DFT results

compound  space group  case  method  remark  result  experimental value
Cd₄Mg₃S₆Se  Cm  bismuth on the sulfur site (site 2 of 6), 1-in-12 replacement  r2SCAN+D3(BJ)  doubtful: it includes the strain energy of another functional's geometry  substitution energy 4.3 eV  -
InBr₃  C2/m  -  HSE06+D3  -  average spacing between neighboring layers 6.551 Å  -
SrBaGeSe₄  P2₁/m  lead on the germanium site, 1-in-4 replacement  DFT-PBEsol  -  substitution energy 1.3 eV  -
ordered Ga₀.₇₅Al₀.₂₅Sb  Pm  nickel on the aluminum site, 1-in-4 replacement  DFT-PBEsol  doubtful  substitution energy 1.1 eV  -
Rh₂Cr(10-10)  P6₃/mmc  6.9-Å-thick slab  DFT-PBEsol  doubtful  computed band gap 0.0 eV  -
LuPO4  I41/a  -  DFT-HSE06  -  computed widest band gap in the vicinity of the Fermi level 7.876 eV; computed highest occupied to lowest unoccupied eigenvalue gap 7.876 eV  LuPO4 (I41/amd): band gap = 8.27 eV (approximate value)
NaLi3H12Si8O24  P1  -  MACE-MPA-0 (machine-learned potential)  -  volume per atom 11 Å3/atom  -
Al₇MgBa₂  P-4m2  neutral aluminum vacancy (site 1 of 5), 30 atoms per supercell, pure elements as reference  DFT-r2SCAN  -  ΔE_f 2.2 eV  -
ordered CdS₀.₇₅Se₀.₂₅(110)  Pmn2₁  10.9-Å-thick slab  DFT-HSE06  -  valence band maximum below the vacuum level 6.6 eV  -
CdGePAs(010)  Cc  12.4-Å-thick slab  N12  -  valence band maximum below the vacuum level 4.9 eV  -
ordered Ga₀.₅Al₀.₃₇₅In₀.₁₂₅As₀.₅Sb₀.₅  Cm  -  DFT-r2SCAN  -  mixing enthalpy with respect to P2/m GaAlAsSb and P2/m GaInAsSb 0.950 meV per atom  -
MoIr2Al  P4/mmm  Mn substituting for Ir, 1 in 16  r2SCAN+SOC  -  density of states within about 0.4 eV of the Fermi energy 0.370 states/eV per atom  -
Cd₃PbSSe₃  Pmm2  antimony on the lead site, 1-in-4 replacement  DFT (LDA)  -  computed highest occupied to lowest unoccupied eigenvalue gap 0.080 eV  -
LaBa₂O₃  -  (001)-cut slab, film thickness ~12 Å, plane indexed on the ordered lattice  DFT-r2SCAN  -  vacuum work function 2.7 eV  -
InAg  P6/mmm  -  DFT-HSE06  -  density of states within about 0.2 eV of the Fermi energy 0.326 states/eV per atom  -
ZnCo₂Zr  P4/mmm  mercury on the zinc site, 1-in-8 replacement  BEEF-vdW  -  density of states within about 0.4 eV of the Fermi energy 0.361 states/eV per atom  -